Computed values

Crystal  Space group  System  Method  Result
TaPtSe3Te  Cm  -  HSE06+D3(BJ)  density of states N(E) averaged over approximately E_F ± 0.2 eV 0.426 states/eV per atom
L21 Ni₂CuSn  -  +3% shear strain between [110] and [001]  DFT-r2SCAN  density of states N(E) averaged over approximately E_F ± 0.2 eV 0.519 states/eV per atom; avg. Fermi velocity v_F 6.435 10⁵ m/s; strain energy per atom 3.519 meV/atom; shearing stress (τ) 2.936 GPa